Within vdW-DF2, a neutral Ru vacancy in Ru3Te8 (space group R-3) (33-atom cell, Ru-rich) (remark: doubtful: it includes the strain energy of another functional's geometry) is found to have a formation energy of 0.93 eV. Within r²SCAN, the cubic ZnRu2V(110) surface (space group Fm-3m) (film thickness 6.3 Å) is found to have a density of states within about 0.2 eV of the Fermi level of 0.671 states/eV per atom. Ir substituting for Sb (site 1 of 2) in Ca2Sb2O7 (space group Imma) (1 in 8) was studied in PBEsol, where its net spin moment of the cell equals 2 μB. A bismuth-for-selenium substitution in orthorhombic Cd2MgS2Se (space group Imm2) (1-in-5 replacement) was studied in HSE06, where its calculated widest gap near the Fermi level equals 0.938 eV, its calculated gap between filled and empty levels equals 0.938 eV, its net spin moment of the cell equals 1 μB and its largest spin moment on one atom equals 0.292 μB. The (001) surface of BaSiSe3 (space group C2/m) (21.3 Å film) was studied in PET-OMAD-S (machine-learned potential), where its surface energy equals 0.11 J/m2. Within optB88-vdW, a neutral arsenic-on-antimony antisite in tetragonal AlGa6As5Sb2 (space group I-4m2) (28 atoms per supercell, pure elements as reference) (remark: doubtful: it includes the strain energy of another functional's geometry) is found to have a formation energy of -0.88 eV. A rhodium-for-tantalum substitution in D022 Pd3Ta (1-in-9 replacement) was studied in r²SCAN+SOC (remark: doubtful: it includes the strain energy of another functional's geometry), where its substitution energy equals 1.86 eV. the tetragonal InPt2Sc(110) surface (space group P4/mmm) (film thickness 17.0 Å) was studied in PBEsol, where its surface energy equals 0.99 J/m2. A mercury-for-indium substitution in rhombohedral InSmBa3S6 (space group R-3c) (1-in-4 replacement) was studied in PBEsol, where its substitution energy equals 2.18 eV. Br substituting for Te in Pb3S2Te (space group P-1) (1 in 4) was studied in HSE06 (remark: doubtful: it includes the strain energy of another functional's geometry), where its substitution energy equals -0.17 eV. Pd3CuGa2 (space group Ibam) was studied in PBEsol, where its elastic Debye temperature equals 236.0 K. Within vdW-DF-C09, a gold-for-rhodium substitution in tetragonal ordered RhGa0.25Al0.75 (space group P4/mmm) (1-in-16 replacement) (remark: doubtful: it includes the strain energy of another functional's geometry) is found to have a substitution energy of 2.09 eV. Within PBEsol, Zn substituting for Mn in Mn2FeCo (space group I4/mmm) (1 in 16) (remark: doubtful) is found to have a lattice constant a of 3.476 Å, a lattice constant c of 6.949 Å, a mean distance from the doped site to its 12 nearest neighbours of 2.497 Å and a change in volume per atom of 2.748 %. double perovskite FeCa2SbO6 was studied in GAM (remark: not the ground state), where its largest spin moment on one atom equals 4.027 μB. the tetragonal NbTiCN(110) surface (space group I41md) (film thickness 6.1 Å) was studied in PBEsol, where its surface energy equals 3.23 J/m2. the trigonal Rh2Ir7(0001) surface (space group P-31m) (film thickness 13.2 Å) was studied in r²SCAN, where its mean distance to the nearest neighbour equals 2.668 Å, its distance between the film's outermost nuclei equals 10.96 Å and its shortest distance between two atoms equals 2.646 Å.